* trigonal Cs6OS2 (P-3m1, No. 164), at 0.5 GPa: rSCAN computed direct band gap 2.607 eV